Computed values

TiVO4 (titanium vanadium oxide) (space group P2_1/m), (010) surface, 11.0 Å film by HISS (remark: doubtful: it includes the strain energy of another functional's geometry) → specific surface energy 0.56 J/m²
A15 Ta3Au (space group Pm-3n), Co substituting for Au, 1 in 8 by BEEF-vdW (remark: doubtful: it includes the strain energy of another functional's geometry) → substitution energy -0.38 eV
perovskite rubidium calcium hydride by LDA → bulk elastic modulus 29 GPa
LaNi6Ge4 (space group P-6m2), neutral Ge vacancy (10-fold site), 33-atom cell, from the pure elements by r2SCAN+SOC (remark: doubtful: it includes the strain energy of another functional's geometry) → formation enthalpy 2.04 eV
Ba2CuTeO6 (space group C2/m), V_Ba^{×} (12-fold site), 40-atom cell by PBE0-1/3 (remark: doubtful) → calculated max. energy gap near E_F 2.571 eV
MnNiSe3 (space group R-3) by MACE-MPA-0 (machine-learned potential) (remark: not the ground state) → stiffness matrix element C44 25.50 GPa, frequency of the highest optical mode at Γ in the computed cell 191.3 1/cm, excess enthalpy over a mechanical mixture of R-3 Ni2Se3 and R-3 Mn2Se3 11.96 meV per atom, isotropic Poisson ratio (VRH) 0.252, polycrystalline longitudinal sound velocity 3.573 km/s, shear sound speed (polycrystalline) 2.058 km/s
AgAuAl2O4 (silver gold aluminum oxide) (space group P-6m2) by HSE06 → V/N 11.1 Å3/atom
BeHg3S4 (space group I-42m), Cd substituting for Hg (site 1 of 2), 1 in 24 by PBEsol → calculated max. energy gap near E_F 0.470 eV, calculated highest occupied to lowest unoccupied eigenvalue gap 0.470 eV
Sr2ScSbO6 (space group P2_1/c), (010) surface, 11.4 Å film by WC → E_vac − E_CBM 3.38 eV
Li2TaO3 (lithium tantalum oxide) (space group C2/m), (010) surface, 13.2 Å film by LAK → calculated minimum direct energy gap 1.311 eV
Fe5Al3 (space group Im-3m), Si substituting for Al, 1 in 12 by PBEsol → a-axis lattice constant 5.617 Å, average distance from the dopant site to its 8 nearest neighbors 2.385 Å, relative change in mean atomic volume -0.758 %
iridium (space group P6_3/mmc), (0001) surface, 6.6 Å film by r2SCAN+SOC → specific surface energy 2.52 J/m²
NiZnGeO4 (space group Cmcm), F_O (3-fold site), 4.17% F by PBEsol+U (remark: not the ground state; doubtful: the moment doesn't fit the electron count, so bands are partly filled on this k-mesh) → M_tot per cell 12.02 μ_B, max. atomic spin moment m_s 1.768 μ_B
AgInSe2O8 (space group C2/m), V_O^{×} (site 3 of 3), 36-atom cell by GW (G0W0@r2SCAN) → calculated max. energy gap near E_F 3.887 eV, calculated highest occupied to lowest unoccupied eigenvalue gap 3.887 eV
CdSnZnO3 (cadmium tin zinc oxide) (space group P2_1/m) by HSE06+D3(BJ) → calculated max. energy gap near E_F 1.692 eV, calculated highest occupied to lowest unoccupied eigenvalue gap 1.692 eV
CsSrBi intermetallic (space group P4/nmm), K_Sr, 1 in 8 by PBEsol → max. atomic spin moment m_s 0.084 μ_B
BeCd3Te4 (space group I-42m) by HSE06 → V/N 31.5 Å3/atom
Mo4AsP3 (space group Pm) by HSEsol → calculated VBM–CBM gap 0.00 eV
CsAlBiH (cesium aluminum bismuth hydride) (space group P3m1) by HLE17 → calculated VBM–CBM gap 0.83 eV
AlGa4NP4 (space group P1) by HSE06 → V/N 18.1 Å3/atom
TaNb6 intermetallic (space group I4/mmm), (100) surface, 6.5 Å film by r²SCAN → calculated VBM–CBM gap 0.00 eV
polonium (space group Pm-3m), (311) surface, 8.0 Å film by HSE06 → average DOS within approximately ±0.2 eV of the Fermi level 0.264 states/eV per atom
Fe4CoAl intermetallic (space group P4/mmm), (101) surface, 10.7 Å film by r²SCAN → specific surface energy 2.32 J/m²
TaSi2C3 (space group Cm), W_Ta (site 2 of 2), 1 in 6 by PBEsol → average DOS within approximately ±0.4 eV of the Fermi level 0.267 states/eV per atom
Hf2ZrS4Te2 (space group C2/m), isolated sheet, 1 layer by r2SCAN+SOC → ionisation energy 5.14 eV
Hf2ZrS3Se3 (space group R3), Mo_Zr, 1 in 4 by HSE06 → calculated max. energy gap near E_F 1.109 eV, calculated highest occupied to lowest unoccupied eigenvalue gap 0.000 eV, M_tot per cell 2 μ_B, max. atomic spin moment m_s 1.830 μ_B
Hf3RhS6 (hafnium rhodium sulfide) (space group R-3), (11-20) surface, 12.1 Å film by r2SCAN+SOC → average DOS within approximately ±0.2 eV of the Fermi level 0.308 states/eV per atom
rock salt indium monophosphide, Ca_In, 1 in 16 by GAM → average DOS within approximately ±0.4 eV of the Fermi level 0.526 states/eV per atom
Ga4GeSb2Te (space group I-42m), (100) surface, 15.1 Å film by PBEsol → calculated minimum direct energy gap 0.268 eV
D019 MoCo3 (space group P6_3/mmc), vanadium substituting for cobalt, 1 in 18 by PBEsol+DMFT → maximum long-time d-shell magnetic moment in the paramagnetic phase 0.649 μ_B, instantaneous d-shell moment (maximum over sites) 1.922 μ_B
Hg2Mg3STe2Se2 (space group Pm) by PBEsol → V/N 29.1 Å3/atom
La2Ni4GeSb3 (space group P-4m2), Bi_Sb (4-fold site), 1 in 12 by MS0 → average DOS within approximately ±0.4 eV of the Fermi level 0.511 states/eV per atom